Crystal, Space group, System, Theory, Remark, Isotropic component of the tin-119 hyperfine tensor [MHz], A_dip(¹¹⁹Sn) (A∥ = A_iso + 2A_dip) [MHz]
rutile SnO2, P42/mnm, "In on Sn's site next to In on Sn's site, charge -1, spin 1/2, about Cs symmetry, nucleus: Sn with 6 O at 2.03 to 2.09 Å, 3.71 Å from the atom with the most spin", r2SCAN on HSE06 geometries, the isotropic part lacks core polarization, 26.3, -0.37